compound, symmetry, system, functional, remark, result
barium tetratitanate, Pmmn, oxygen self-interstitial (O_{i}), DD-RSH-CAM, further charges may be stable, E(0/−2) - E_VBM 3.22 eV; E_CBM - E(0/−2) 2.46 eV
LiTaO2, P6_3/mmc, fluorine on the oxygen site (F_{O}), HSE06, further charges may be stable, E(+1/−1) - E_VBM 1.48 eV; E_CBM - E(+1/−1) 1.22 eV
Rb2ThF6, P-62m, Pr on Th's site, r2SCAN with HSE06 band edges, further charges may be stable; 4f levels left out, E(0/−1) - E_VBM 2.71 eV; E_CBM - E(0/−1) 6.02 eV
AuAlTe2, P4_2/m, aluminum on the tellurium site (Al_{Te}), DD-RSH-CAM, "further charges may be stable; From another starting structure this defect rearranged the whole cell, so a lower form exists, its energies are upper limits, and its levels may be wrong", E(+3/+1) - E_VBM 0.29 eV; E_CBM - E(+3/+1) 2.51 eV; E(+1/−1) - E_VBM 1.41 eV; E_CBM - E(+1/−1) 1.40 eV; E(−1/−3) - E_VBM 2.61 eV; E_CBM - E(−1/−3) 0.20 eV